formula & symmetry & case & functional & remark & result \\
\hline
one N atom replacing one O atom in amorphous In-Zn oxide (In:Zn atomic ratio 1:2) & - & at an O site originally bonded to Zn at 2.00 Å, In at 2.08 Å, Zn at 2.09 Å, In at 2.09 Å & HSE06 (relaxed in HSE06) & a learned potential made the glass; not checked against measurements, and a related check on crystals missed; the RPA puts such levels lower in energy; one site in one model; may include the glass's own relaxation; a lower form of another sort isn't counted & transition level below conduction band (+1/-1) 0.17 eV \\
sodium chloride (NaCl) & Fm-3m & in shear on (110) along [1-10], other stresses relaxed & GGA-PBEsol & past the first instability in r2SCAN & true shear stress (at 28% shear strain) 2.54 GPa \\
RhAl & Pm-3m & Sb on Rh's site, rich limits set by the pure elements or spontaneous vacancies, ignoring other compounds & optB86b-vdW on r²SCAN geometries & not checked against measurements; may not be converged with the cell's size & solution energy (Rh-rich, Sb from bulk Sb) 5.14 eV; solution energy (Al-rich, Sb from bulk Sb) 3.41 eV \\
OH-terminated m-HfO2(-111) (terminal OH: 2.3 nm⁻², bridging OH: 2.3 nm⁻²) & - & Hf atom (in C8H18HfO2; bonded to 2 O, and to 3 O of the surface) of the adsorbed product of the step O-H* + O-Hf(OtBu)3* → (O)2Hf(OtBu)2* + tBuOH (earlier: Hf(OtBu)4 binds at O-H and loses OtBu as tBuOH), coverage 0.76 per nm² & PBEsol ΔSCF on r²SCAN+rVV10 geometries & not checked against measurements; the product may have lower forms; less sure for a transition metal in a compound & core-level Hf 4f7/2 binding-energy shift (relative to Hf bonded to 4 O in gaseous Hf(OtBu)4) -0.11 eV \\
dissociation step *CC(CF3)O → *CF3CO + *C on the (100) facet of Ir & - & - & rev-vdW-DF2 & not checked against measurements & reaction energy (each species adsorbed separately) -0.89 eV \\
InMe3 adsorbed on bare rutile GeO2(110) & - & coverage 0.93 per nm², reacted: split into InC2H6 (on O) and CH3 (on Ge), 1 In-C bond opened & r²SCAN+rVV10 & not checked against measurements; depends on the slab's thickness & reactive adsorption energy from the gas (negative if exothermic) -3.12 eV \\
amorphous Ga-Zn oxide (Ga:Zn = 2:1) & - & random atom, defect-free & HSE06 ΔSCF on r²SCAN geometries & not checked against measurements; a learned potential made the glass & core-level O 1s binding-energy shift (relative to its element's mean in the defect-free film, highest of 64 sites) 0.77 eV; scatter (1σ) of the core-level O 1s binding-energy shift (over 64 sites) 0.47 eV; core-level O 1s binding-energy shift (relative to its element's mean in the defect-free film, mean over the 30 sites where it's bonded to 2 Ga and 1 Zn) 0.01 eV; core-level O 1s binding-energy shift (relative to its element's mean in the defect-free film, mean over the 4 sites where it's bonded to 2 Ga and 2 Zn) 0.08 eV; core-level O 1s binding-energy shift (relative to its element's mean in the defect-free film, mean over the 18 sites where it's bonded to 3 Ga) 0.45 eV; core-level O 1s binding-energy shift (relative to its element's mean in the defect-free film, mean over the 7 sites where it's bonded to 1 Ga and 2 Zn) -0.71 eV \\
BN & F-43m & Mg on B's site next to a vacancy of N, charge -1, spin 1/2, about Cs symmetry, nucleus: N with 4 B at 1.54 to 1.58 Å, 1.54 Å from the atom with the most spin, mean of 2 alike & r²SCAN on HSE06 geometries & in a test radical the isotropic part was over 25% off the all-electron value & isotropic ¹⁴N hyperfine coupling a 8.12 MHz; axial ¹⁴N hyperfine coupling b (A∥ = a + 2b) 1.83 MHz \\
clean MgO(100) surface & - & top Mg atom (originally bonded to 5 O) carrying 2 Cl and 1 NMe3 (the surface has 2 H on its O atoms), 1.41 nm² cell & r²SCAN+rVV10 & a state may be metastable & Bader charge of the Mg atom 1.74 e; total Bader charge of the ligands -1.72 e; outward displacement of the Mg atom 1.41 Å; length of the Mg atom's shortest bond to the surface 2.06 Å; number of the Mg atom's remaining bonds to the surface 2 \\
the reaction Ru(Me-amd)2(CO)2* → Ru(Me-amd)2(CO)* + CO* on Ru(10-15) precovered with 5.9 NH per nm² & - & 1.69 nm² cell, Me-amd: N,N'-dimethylacetamidinate & rev-vdW-DF2 & this method missed its lab check on clean surfaces' barriers; the layer rearranges into a higher form than its reference, and a lower one may exist; the search may have missed a lower arrangement of the layer & activation barrier from the adsorbed reactant 0.34 eV; energy of the transition state less that on the clean surface, both relative to the gas 2.67 eV \\
cubic Sc2O3 & Ia-3 & interstitial Ca, in the lowest form on its migration path & HSE06 hybrid DFT & not checked against measurements & relaxation volume (charge +2, Fermi level at the valence band top) 14.2 Å³; relaxation volume (charge +2, Fermi level at the conduction band bottom) 16.8 Å³ \\
clean Co(0001) & - & Al atom (in AlCl2; bonded to 2 Cl, and to 3 Co of the surface) of the adsorbed product of the step AlCl3 → AlCl2* + Cl*, coverage 1.19 per nm² & RPBE ΔSCF on r²SCAN+rVV10 geometries & not checked against measurements; the product may have lower forms & core-level Al 2p3/2 binding-energy shift (relative to Al bonded to 3 Cl in gaseous AlCl3, after adding the adsorbate-free surface's work function) -4.17 eV \\
amorphous ternary oxide containing indium and gallium in a mole ratio of 2 to 1 & - & Ga atom (bonded to 4 O; 2.93 Å from the defect) at an O vacancy holding two H (charge 0; as two H on metals; the missing O was bonded to 4 In; nearest metals In at 2.2 Å, In at 2.2 Å, In at 2.3 Å, In at 2.4 Å and Ga at 3.7 Å) & r2SCAN meta-GGA & such values missed their lab check; a learned potential made the glass & quadrupole coupling C_Q of ⁷¹Ga 21.2 MHz; field-gradient asymmetry η 0.19 \\
Ni2Al3 & P-3m1 & Nb migration by the vacancy mechanism, on Al's site, paired with a vacancy of Al, rich limits set by the pure elements or spontaneous vacancies, ignoring other compounds & optB86b-vdW on r²SCAN geometries & the same calculation in r2SCAN missed its lab check; a structure wasn't relaxed in its final electronic state; an upper bound; diffusion in real samples may be far faster & activation energy of diffusion with equilibrium vacancies (Ni-rich) 2.34 eV; activation energy of diffusion with equilibrium vacancies (Al-rich) 3.37 eV \\
diamond cubic Si & Fd-3m & S on Si's site next to Se on Si's site, charge +1, spin 1/2, about C3v symmetry, nucleus: Si with 4 Si at 2.35 to 2.37 Å, 3.79 Å from the atom with the most spin, mean of 6 alike & PBEsol on HSE06 geometries & probably depends on the cell's size; sensitive to the k-mesh; the isotropic part lacks core polarization & isotropic ²⁹Si hyperfine coupling a -11.9 MHz; axial ²⁹Si hyperfine coupling b (A∥ = a + 2b) -0.50 MHz \\
bare Ge(100), with buckled dimers (p(2×2)) & - & C atom (bonded to H, 2 C and Mg; C-C 1.37 to 1.45 Å, C-Mg 2.52 Å; one of 2 alike) of intact adsorbed MgCp2, coverage 0.78 per nm² & r²SCAN on r²SCAN+rVV10 geometries & partly dissociated, with a bond stretched by over 18% & Bader charge of C (ground state) -0.16 e \\
interstitial N near the interface of amorphous SiO2 on amorphous InGaZnO4 & - & 1.8 Å into the amorphous InGaZnO4 from interface 2, bonded to 1 Ga + 2 O at charge +3, bonded to 1 In + 1 O + 1 Si + 1 Zn at charge -1, Fermi level at the VBM of amorphous InGaZnO4, against N2 molecules & HSE06 hybrid DFT & one site in one model; not converged with the cell's size; not checked against measurements & formation energy (charge +3) -1.54 eV; formation energy (charge +2) -0.34 eV \\
aqueous conversion of [In(C4H4O6)(OH)(H2O)4] (octahedral, singlet, ligand bound by 1 carboxyl O, protonated at alcohol O ×2) to [In(C4H4O6)(OH)(H2O)5] (pentagonal bipyramidal, singlet, ligand bound by 1 carboxyl O, protonated at alcohol O ×2) & - & balanced by liquid water; ligand, in any protonation state: L-tartrate & ωB97M-V/SMD//B3LYP-D4 with 12 explicit outer waters and a learned potential's vibrations & not checked against measurements; unsure by about 10 kJ/mol & standard Gibbs energy change at 25 °C 29.0 kJ/mol \\
amorphous multicomponent oxide with In, Ga and Zn cations in a mole ratio of 3:1:1 & - & H atom (neighbours Ga at 1.56 Å (which has 3 O), In at 2.23 Å (5 O); nearest O at 2.56 and 2.61 Å) at an O vacancy holding one H (charge +1; as H on metal; the missing O was bonded to 2 In, 1 Ga and 1 Zn; nearest metals Ga at 1.7 Å, In at 2.2 Å, In at 2.3 Å, Zn at 2.7 Å and Ga at 3.2 Å) & HSE06 on r²SCAN geometries & such values missed their lab check, which had only other elements; a learned potential made the glass; includes a lasting rearrangement of the glass & quadrupole coupling C_Q of ²H 0.090 MHz; field-gradient asymmetry η 0.10 \\
PdSi & Pnma & MnP-type structure, axes b < a < c, in shear on (001) along [010], other stresses relaxed & r2SCAN meta-GGA & the structure may change to another form before the highest stress; past the first instability in r2SCAN & distance between the Pd-Pd neighbours that the load stretches most (at 31.5% shear strain) 3.579 Å \\
amorphous multicomponent oxide with In, Ga and Zn cations in a mole ratio of 2:1:3 & - & Zn atom (bonded to 4 O; 2.82 Å from the defect) at an O vacancy with one H 2.6 Å away (charge -1; as H on metal; the missing O was bonded to 3 In and 1 Zn; the metals nearest to the vacant site are In at 1.8 Å, Zn at 2.3 Å, In at 2.3 Å, In at 2.6 Å and Zn at 2.8 Å) & r2SCAN meta-GGA & not checked against measurements; a learned potential made the glass; it may ionize in a larger cell; metals trap two of the electrons, and in HSE06 such forms are almost never as stable as charge +1; without the cell's charged background, about 0.2 eV higher per unit of positive charge; with the core hole its sign may differ & initial-state Zn 1s binding-energy shift (relative to its element's mean in the defect-free film) -0.21 eV; initial-state Zn 1s binding-energy shift (relative to the same atom without the defect) -0.02 eV \\
amorphous ternary oxide containing indium and zinc in a mole ratio of 2 to 1 & - & O atom (bonded to 3 In and 1 Zn; 2.97 Å from the defect) at two interstitial H from a split H2 (charge 0; as one H on metal and a hydroxyl; the metals nearest to either H are Zn at 1.8 Å, In at 2.0 Å, Zn at 2.5 Å, In at 2.6 Å and In at 2.6 Å) & HSE06 on r²SCAN geometries & such values missed their lab check; a learned potential made the glass & quadrupole coupling C_Q of ¹⁷O -2.38 MHz \\
Ga2O3 in the amorphous phase & - & O atom (bonded to 3 Ga; 2.89 Å from the defect) (the higher in coupling of 2 such) at an O vacancy holding one H (charge +1; as H on metal; the missing O was bonded to 3 Ga; nearest metals Ga at 1.7 Å, Ga at 1.9 Å, Ga at 2.8 Å, Ga at 2.9 Å and Ga at 3.2 Å) & HSE06 on r²SCAN geometries & such values missed their lab check; a learned potential made the glass & quadrupole coupling C_Q of ¹⁷O 6.59 MHz \\
aqueous conversion of [Ce(C2O4)2(H2O)5] (capped square antiprismatic, singlet, ligand bound by 4 carboxyl O) to [Ce(C2O4)2(H2O)4] (square antiprismatic, singlet, ligand bound by 4 carboxyl O) & - & balanced by liquid water; ligand, in any protonation state: oxalate & ωB97M-V/SMD//B3LYP-D4 with no outer waters & not checked against measurements & standard Gibbs energy change at 25 °C -3.7 kJ/mol \\
WC & P-6m2 & B migration by the interstitial mechanism, on the way B takes a site of C and pushes that atom out, in the fastest direction, within the (001) plane, under 1 bar each of B2H6 and H2, as if the solution stayed dilute and no compound formed & r²SCAN + harmonic transition-state theory & not checked against measurements; a lower path may have been missed & log10 of the permeability in atoms/(m s) (100 °C) -43.9 \\
antipolar orthorhombic (Pbca) ZrO2 with Zn on 6.25% of the cation sites and W on 6.25% of the cation sites & - & stress-free, one quasi-random Zr28Zn2W2O64 cell & r²SCAN+rVV10 & - & volume per cation site 33.25 Å³ \\
bulk PbF2 & Fm-3m & etch reaction PbF2(s) + H2(g) → PbHF(g) + HF(g) & rev-vdW-DF2//r²SCAN+rVV10 & only r2SCAN+rVV10 has a lab check's verdict & overall reaction energy per atom removed 3.54 eV \\
InAs (F-43m) with Sn replacing 3.12% of the As atoms (5.6×10²⁰ cm⁻³) & - & periodic array of neutral dopants, at the undoped r2SCAN+rVV10 lattice, no spin-orbit coupling & TASK on r²SCAN geometries & the same calculation in HSE06 missed its lab check & rise of the absorption edge (undoped host with as many holes in rigid bands) 0.365 eV; optical effective mass (undoped host with as many holes in rigid bands) 0.460 m_e; unscreened plasma energy (undoped host with as many holes in rigid bands) 1.29 eV \\
amorphous multicomponent oxide with In, Ga and Zn cations in a mole ratio of 2:3:1 & - & Ga atom (bonded to 4 O at 1.84 to 1.92 Å) (the higher in coupling of 2 such), defect-free, quenched sample 7 & HSE06 on r²SCAN geometries & such values missed their lab check; a learned potential made the glass; the sign means little, as η is near 1 & quadrupole coupling C_Q of ⁷¹Ga 19.6 MHz \\
Co(CO)3(NO)(a) → Co(CO)3(a) + NO(a), CoSi2(110), Co/Si termination & - & - & harmonic transition-state theory on RPBE//rev-vdW-DF2 & the saddle has no imaginary mode on a rigid slab; it probably has a faster way to split & log10 of the backward rate constant in s⁻¹ (300 °C, per site at unit coverages) 4.5; log10 of the reaction probability per collision from the gas (300 °C) 0.0 \\
InGaZnO4 in a low-density amorphous state at 5.24 g/cm³ & - & hydroxyl's O at interstitial H (charge -1; with two electrons trapped on metals) & LAK ΔSCF on r²SCAN geometries & a learned potential made the glass; without the cell's charged background, about 0.2 eV higher per unit of positive charge; some sites may ionize in a larger cell; some sites aren't minima in HSE06; most sites include a lasting rearrangement of the glass; most sites are probably less stable than at charge +1 & core-level O 1s binding-energy shift (relative to its element's mean in the defect-free film, mean over 34 sites) 1.14 eV; core-level O 1s binding-energy shift (relative to its element's mean in the defect-free film, lowest of 34 sites) 0.12 eV; core-level O 1s binding-energy shift (relative to its element's mean in the defect-free film, highest of 34 sites) 1.83 eV \\
wurtzite aluminum nitride & P63mc & (O_N–S_N) defect complex, charge 0, C1 symmetry, atom: the defect's O, with 3 Al as neighbours & r2SCAN meta-GGA & - & single-atom (Einstein) wavenumber (stiffest axis, with all other atoms held) 679 cm-1; single-atom (Einstein) wavenumber (middle axis, with all other atoms held) 551 cm-1; single-atom (Einstein) wavenumber (softest axis, with all other atoms held) 296 cm-1 \\